[PBE+D3(BJ)] Bi₃SbTe₆ in No. 160, biaxially strained by +1% in the (0001) plane: lattice constant a = 4.402 Å, lattice constant c = 59.65 Å, density = 7.536 g/cm³, mean distance to the nearest neighbour = 3.093 Å, shortest distance from Te to its first shell of neighbours = 3.028 Å, longest distance from Te to its first shell of neighbours = 3.247 Å
[DFT-PBE] BaMgSTe in R3m: lattice constant a = 4.390 Å, lattice constant c = 21.47 Å, density = 4.467 g/cm³, mean distance to the nearest neighbour = 2.976 Å
[DFT-PBEsol] Ta₂WC₃ (tantalum tungsten carbide) in No. 63: lattice constant a = 4.401 Å, lattice constant b = 13.25 Å, lattice constant c = 4.401 Å, density = 15.05 g/cm³, mean distance to the nearest neighbour = 2.196 Å
[DFT-r2SCAN] In₄PAs₃ in No. 25: lattice constant a = 4.283 Å, lattice constant b = 8.569 Å, lattice constant c = 6.056 Å, density = 5.342 g/cm³, mean distance to the nearest neighbour = 2.604 Å